Formula, Symmetry, Method, Remark, net spin moment [μ_B/atom]
orthorhombic Be3SeBr4, I212121, GGA-PBE, -, 0.00
orthorhombic (NO2)OsF6, Cmmm, r2SCAN+rVV10, -, 0.00
hexagonal FeCoAs, P-62m, GGA-PBE, -, 0.73
tetragonal ScFe4Be8, I4/mmm, r²SCAN, -, 0.00
Ti5SiAs2, I4/mcm, GGA-PBEsol, -, 0.00
AgSnSe2, R-3m, HSEsol, -, 0.00
trigonal Ti5BiSb4, P-3m1, r²SCAN, -, 0.00
CrO(OH), Cmc21, r2SCAN+rVV10, -, 0.00
orthorhombic W2CoNiSi2, Ama2, r²SCAN, -, 0.00
CaNi5Si3, P4/mmm, r²SCAN, -, 0.00
eta-manganese(II) nitride, I4/mmm, r²SCAN, -, 0.00
trigonal Hf3Co2RhAs3, P3m1, r²SCAN, -, 0.00
orthorhombic BaSrI4, P212121, HSEsol, -, 0.00
monoclinic Mg3Fe3O8, C2/m, r2SCAN+U, the magnetic order is undecided, 1.00
cubic PbZn2O4, Fd-3m, r²SCAN, -, 0.00
hexagonal Cr3Co3GaAs2, P-62m, GGA-PBE, -, 0.00